formula	system	method	remark	initial-state contribution to the O 1s binding energy shift from the average over O atoms in the defect-free film [eV]	O 1s binding energy shift without final-state effects, relative to the same atom in the absence of the defect [eV]
low-density a-InGaZnO₄ (ρ = 5.24 g/cm³)	O atom (bonded to 2 In, 1 Ga and 1 Zn; to 2 In and 1 Ga without the defect; 2.85 Å from the defect) at an O vacancy holding one H (charge +1; as H on metal; the missing O was bonded to 2 Ga and 1 Zn; nearest metals Ga at 1.7 Å, Zn at 1.8 Å, Ga at 2.8 Å, Zn at 3.4 Å and Ga at 3.7 Å)	r2SCAN	not checked against measurements; a learned potential made the glass; the structure isn't a minimum in HSE06; includes a lasting rearrangement of the glass; without the cell's charged background, about 0.2 eV higher per unit of positive charge; with the core hole its sign may differ	0.31	0.48